First-principles data

Sc2CoIn in #65 by DFT (PBEsol) (remark: doubtful: the k-mesh, or the interpolation on it, may be too coarse) => lattice constant a 4.408 Å, lattice constant b 4.409 Å, lattice constant c 7.502 Å, mean distance from In to its 12 nearest neighbours 3.133 Å
GaMoO4F in P4/nmm by hybrid DFT (HSE06) => lattice constant a 6.767 Å, lattice constant c 4.020 Å, density 4.486 g/cm³, mean distance to the nearest neighbour 1.802 Å, mean distance from Mo to its 4 nearest neighbours 1.748 Å